Simulation summary

## Ge (germanium) (space group No. 206), (110) surface, 4.9 Å layer with hydrogen surface passivation
PBEsol+D3(BJ) results
remark: doubtful: it includes the strain energy of another functional's geometry
surface formation energy with respect to the bulk and H2 molecules: 0.601 J/m^2

## β-silicon carbide(110), 7.7 Å layer with hydrogen surface passivation
revPBE results
remark: doubtful: it includes the strain energy of another functional's geometry
surface formation energy with respect to the bulk and H2 molecules: -0.105 J/m^2